Computed values

* Al,Cl-codoped t-Hf0.5Zr0.5O2 (P42/nmc) with 6.25% Al on the cation sublattice and 3.12% Cl on the anion sublattice, zero external stress, random alloy modelled by one Hf15Zr15Al2O62Cl2 SQS: DFT-r2SCAN (remark: the same calculation in r2SCAN+rVV10 missed its lab check; the tetragonal cell is distorted, and is tetragonal only on average; the cell is held, and may deform if free) one third of the trace of the static dielectric tensor at fixed strain 59.3, lowest eigenvalue of the clamped static dielectric tensor 18.1, ε_2^S (static, ε_1^S ≤ ε_2^S ≤ ε_3^S, principal values) 60.1, maximum principal static dielectric constant, strain-clamped 99.8
* BaTiO3–BaSnO3 perovskite superlattice with (001) orientation, 2 and 2 cation planes in turn, stress-free, space group Amm2, pseudocubic axes a ≤ b, single domain at 0 K and fixed strain: DFT-PBEsol (remark: the same calculation in r2SCAN+rVV10 missed its lab check; its symmetry isn't settled) average static permittivity ⟨ε_s⟩ 27.2, out-of-plane ε_s 32.3, static dielectric tensor component ε_aa 24.7, b-axis static dielectric constant 24.7, static dielectric constant along c 32.3
* Y- and Mo-codoped o-HfO2 (Pca2₁), Y at 6.25% and Mo at 3.12% of the cation sublattice, zero external stress, random alloy modelled by one Hf29Y2MoO64 SQS: DFT-HSE06 one third of the trace of the static dielectric tensor at fixed strain 22.6, low-frequency dielectric constant along [100], the long axis, at constant strain 19.1, ε_22(0), electronic plus ionic, at fixed strain 24.7, static dielectric constant along the polar c axis at fixed strain 24.0
* perovskite BaTiO3 with 1 Na for Ba and 1 F for O in 8 formula units, lowest arrangement found, stress-free, space group Cm, pseudocubic axes a ≤ b ≤ c, single domain at 0 K and fixed strain: DFT (LDA) (remark: the same calculation in r2SCAN+rVV10 missed its lab check; functionals disagree over twofold along one direction; functionals give different space groups; the cell is polar, so this may be a frozen ferroelectric's response) average static permittivity ⟨ε_s⟩ 137, static dielectric tensor component ε_aa 185, b-axis static dielectric constant 185, static dielectric constant along c 41.1
* Y- and Mo-codoped o-HfO2 (Pca2₁), Y at 12.5% and Mo at 6.25% of the cation sublattice, zero external stress, random alloy modelled by one Hf26Y4Mo2O64 SQS: DFT-HSE06 one third of the trace of the static dielectric tensor at fixed strain 23.0, low-frequency dielectric constant along [100], the long axis, at constant strain 18.5, ε_22(0), electronic plus ionic, at fixed strain 25.4, static dielectric constant along the polar c axis at fixed strain 24.9
* monoclinic ZrO2:(N,Cl) (P21/c, N on 1.56% and Cl on 1.56% of anion sites), supercell of Zr32O62NCl, σ_ij = 0 for all components: DFT (LDA) one third of the trace of the static dielectric tensor at fixed strain 19.9, lowest eigenvalue of the clamped static dielectric tensor 16.4, ε_2^S (static, ε_1^S ≤ ε_2^S ≤ ε_3^S, principal values) 20.8, maximum principal static dielectric constant, strain-clamped 22.5
* perovskite-type KNbO3, epitaxial (110) film, +2% misfit strain, single-domain P1 phase, pseudocubic frame with a ≤ b, at 0 K and constant strain: DFT-PBEsol (remark: the same calculation in r2SCAN+rVV10 missed its lab check; functionals disagree over twofold along one direction; functionals give different space groups; the cell is polar, so this may be a frozen ferroelectric's response; one mode may be slightly unstable) average static permittivity ⟨ε_s⟩ 35.3, out-of-plane static dielectric constant 45.4, static dielectric tensor component ε_aa 46.6, b-axis static dielectric constant 37.4, static dielectric constant along c 21.9
* perovskite-phase BaZrO3 with Zn occupying 1 of the Ba sites in 8 formula units, stress-free, space group P1, pseudocubic axes a ≤ b ≤ c, single domain at 0 K and fixed strain: DFT (LDA) (remark: the same calculation in r2SCAN+rVV10 missed its lab check; the cell is polar, so this may be a frozen ferroelectric's response) average static permittivity ⟨ε_s⟩ 34.6, static dielectric tensor component ε_aa 35.2, b-axis static dielectric constant 35.3, static dielectric constant along c 33.2
* Zn/W co-substituted anatase TiO2 with 1 Zn and 1 W on the Ti sublattice per 16 f.u., lowest-energy arrangement found, stress-free, space group Pmm2, ideal anatase cell axes with a ≤ b, single domain at 0 K and fixed strain: r2SCAN+rVV10 with PBEsol's Born charges and ε∞ (remark: this method missed its lab check) average static permittivity ⟨ε_s⟩ 47.4, static dielectric tensor component ε_aa 68.6, b-axis static dielectric constant 48.9, static dielectric constant along c 24.8
* Mg-substituted BaTiO3 perovskite (1 Mg replacing Ti, 1 O vacancy, 8-f.u. cell), lowest-energy config. found, zero-stress cell, s.g. Cm, pc axes a ≤ b ≤ c, monodomain, const. strain, 0 K: r2SCAN+rVV10 with PBEsol's Born charges and ε∞ (remark: this method missed its lab check; the cell is polar, so this may be a frozen ferroelectric's response) average static permittivity ⟨ε_s⟩ 68.6, static dielectric tensor component ε_aa 87.3, b-axis static dielectric constant 87.3, static dielectric constant along c 31.2
* tetragonal (P42/nmc) ZrO2 with Ge on 3.12% of the cation sites and Sn on 3.12% of the cation sites, stress-free, one quasi-random Zr30GeSnO64 cell: DFT-r2SCAN (remark: the same calculation in r2SCAN+rVV10 missed its lab check) one third of the trace of the static dielectric tensor at fixed strain 50.4, lowest eigenvalue of the clamped static dielectric tensor 18.4, ε_2^S (static, ε_1^S ≤ ε_2^S ≤ ε_3^S, principal values) 63.9, maximum principal static dielectric constant, strain-clamped 69.1
* tetragonal HfO2:Sr,W (P42/nmc, 6.25% Sr and 6.25% W relative to all cations), zero external stress, random alloy modelled by one Hf28Sr2W2O64 SQS: DFT-PBEsol (remark: the same calculation in r2SCAN+rVV10 missed its lab check; the tetragonal cell is distorted, and is tetragonal only on average) one third of the trace of the static dielectric tensor at fixed strain 29.4, lowest eigenvalue of the clamped static dielectric tensor 25.6, ε_2^S (static, ε_1^S ≤ ε_2^S ≤ ε_3^S, principal values) 29.6, maximum principal static dielectric constant, strain-clamped 32.9
* (Bi, Sc) co-substituted perovskite CaTiO3 (2 Bi on Ca sites and 2 Sc on Ti sites per 8 formula units), one special quasirandom structure, stress-free geometry, space group P1, pseudocubic a ≤ b ≤ c, mechanically clamped single domain at 0 K: r2SCAN+rVV10 with PBEsol's Born charges and ε∞ (remark: this method missed its lab check; the perovskite cell's tilts and polarity may come from its cation order; the cell is polar, so this may be a frozen ferroelectric's response; r2SCAN+rVV10 overestimates undoped CaTiO3's permittivity) average static permittivity ⟨ε_s⟩ 82.0, static dielectric tensor component ε_aa 101, b-axis static dielectric constant 62.6, static dielectric constant along c 82.3
* monoclinic (P21/c) HfO2 with Gd on 12.5% of cation sites and F on 6.25% of anion sites, zero external stress, random alloy modelled by one Hf28Gd4O60F4 SQS: DFT (LDA) one third of the trace of the static dielectric tensor at fixed strain 16.8, lowest eigenvalue of the clamped static dielectric tensor 14.2, ε_2^S (static, ε_1^S ≤ ε_2^S ≤ ε_3^S, principal values) 17.6, maximum principal static dielectric constant, strain-clamped 18.6
* Si-doped m-Hf0.75Zr0.25O2 (P21/c), 6.25 cat% Si, zero external stress, random alloy modelled by one Hf23Zr7Si2O64 SQS: DFT-PBEsol one third of the trace of the static dielectric tensor at fixed strain 18.4, lowest eigenvalue of the clamped static dielectric tensor 15.9, ε_2^S (static, ε_1^S ≤ ε_2^S ≤ ε_3^S, principal values) 18.6, maximum principal static dielectric constant, strain-clamped 20.6
* polar Pca2₁ ZrO2 containing Y on 12.5% of cation sites together with compensating O-site vacancies on 3.12% of O sites, (001) film, -2% biaxial strain, one Zr28Y4O62 SQS: DFT-r2SCAN (remark: not checked against measurements; a more distorted form of the stress-free polar phase is lower; linear only in small fields) one third of the trace of the static dielectric tensor at fixed strain 27.3, static dielectric constant perpendicular to the film plane at constant strain 37.7, low-frequency dielectric constant along [100], the long axis, at constant strain 19.8, ε_22(0), electronic plus ionic, at fixed strain 24.4, static dielectric constant along the polar c axis at fixed strain 37.7